DFT results

Formula, Space group, Case, Method, Remark, Result, experimental value
CaBiO(PO4), P21/c, -, r²SCAN+rVV10, the crystal is unstable, energy to give off O2 3.64 eV per molecule, -
TaNiGa, Cmcm, no spin, r²SCAN, -, volume 13.7 Å³ per atom, -
Y2RuO4F, I4/m, -, r²SCAN, -, density 5.79 g/cm³; cohesive energy 6.40 eV/atom; states at Fermi level 0.274 per eV per atom, -
Fe3Zn3Ge4, Im-3m, -, r²SCAN, -, bulk modulus 90 GPa, -
ScV6O8, I-42m, -, r²SCAN, -, largest atomic moment 1.97 μB; magnetisation 0.00 T; size of the spin polarisation at Fermi level 0.00 %; lead of parallel spins over the best other order -301 meV per magnetic atom, -
BaTh2P2Se2, I-4, -, r²SCAN+rVV10, -, formation energy -1.80 eV per atom, -
PdB, P-1, -, r²SCAN, -, formation energy -0.10 eV per atom, -
Co2FeAl, P4/mmm, -, r²SCAN, -, magnetic moment 1.29 μB per atom, "Co2FeAl (L2_1, Fm-3m): saturation moment per atom 1.32 μB (4 K)"
Cu3NiO6, C2/m, -, r²SCAN+U, -, magnetic moment 0.10 μB per atom, -
Rb4SiCl3, I-43m, -, r²SCAN, -, bulk modulus 14 GPa, -
AgBiTeSe, F-43m, -, r²SCAN+rVV10, -, volume 26.7 Å³ per atom, -
Cu2FeRh3O7, P63/mmc, -, r²SCAN+U, -, bulk modulus 198 GPa, -
PrCd3(331) surface, Fm-3m, -, GGA-PBEsol, -, surface energy 0.94 J/m², -
Ge5Si3O16, P3121, -, r²SCAN, -, shear modulus 33 GPa; Young's modulus 78 GPa, -
La6CoIn2, I4/mmm, "(20-1) surface, no spin", r²SCAN, -, surface energy 0.59 J/m², -
NaSbO3 (sodium antimonate), C2/c, -, DD-RSH-CAM with spin-orbit coupling, -, calculated excess of the least direct gap over the band gap by DD-RSH-CAM 0.10 eV, -